V$_4$GeSiN$_2$ (space group No. 187), (11$\bar{2}$0) slab, 7.3 Å slab by HSE06 -> work function 4.12 eV
Fe$_3$As (space group No. 194), (10$\bar{1}$0) slab, 8.7 Å slab by mBEEF -> work function 4.57 eV